DFT results

At the r2SCAN+rVV10 level, BaCuBi3 [Pmn21] shows a Bi 6p orbital occupancy per atom of 3.6 and a mean energy of the filled bismuth 6p states measured from the Fermi level of -2.59 eV.